Simulation summary

DFT (PBEsol) run on TiTaSi₄ (#22) finished: density = 6.713 g/cm³, mean distance to the nearest neighbour = 2.531 Å, lattice constant a = 4.777 Å, lattice constant b = 8.249 Å, lattice constant c = 8.566 Å, mean distance from the Ta site to its 10 nearest neighbours = 2.682 Å
PBE+D3(BJ) run on HfSnCl₈ (#3) finished: density = 3.514 g/cm³, mean distance to the nearest neighbour = 2.389 Å, lattice constant a = 6.186 Å, lattice constant b = 7.372 Å, lattice constant c = 6.334 Å, β of the conventional cell = 108.1 °
DFT (PBEsol) run on CaSO₄ (calcium sulphate) (#31) finished: density = 2.953 g/cm³, mean distance to the nearest neighbour = 1.618 Å, lattice constant a = 6.867 Å, lattice constant b = 4.740 Å, lattice constant c = 4.704 Å, mean distance from the Ca site to its 6 nearest neighbours = 2.433 Å [lab value: CaSO4 (anhydrite, Cmcm): density = 2.93 g/cm³ (given as specific gravity)]
r2SCAN+D3(BJ) run on HfZrS₄ (#156) finished: density = 4.850 g/cm³, mean distance to the nearest neighbour = 2.549 Å, lattice constant a = 3.648 Å, lattice constant c = 11.82 Å, mean distance from the Zr site to its 6 nearest neighbours = 2.557 Å
DFT-LDA run on Si (elemental silicon) finished: density = 2.352 g/cm³, mean distance to the nearest neighbour = 2.344 Å, lattice constant a = 5.413 Å, mean distance from the Si site to its 4 nearest neighbours = 2.344 Å [lab value: density = 2.33 g/cm³ (bulk), a = 5.43 Å (298 K)]
DFT (PBE) run on cubic strontium titanium oxide (#221), biaxial ε∥ = -1%, (110) plane finished: density = 5.046 g/cm³, mean distance to the nearest neighbour = 2.119 Å, shortest distance from Sr to its first shell of neighbours = 2.759 Å, longest distance from Sr to its first shell of neighbours = 2.804 Å, strain normal to the (110) plane = 0.624 % [lab value: unstrained SrTiO3 (Pm-3m): density = 5.13 g/cm³ (synthetic)]
DFT (PBE) run on GaSb3As4 (R3m) finished: density = 4.324 g/cm³, mean distance to the nearest neighbour = 2.637 Å, lattice constant a = 3.943 Å, lattice constant c = 62.86 Å, mean distance from the Sb site to its 4 nearest neighbours = 3.023 Å
DFT (PBEsol) run on Fe2PtCo (Pmmm) finished: density = 12.49 g/cm³, mean distance to the nearest neighbour = 2.498 Å, lattice constant a = 2.630 Å, lattice constant b = 3.533 Å, lattice constant c = 5.234 Å, mean distance from the Co site to its 12 nearest neighbours = 2.552 Å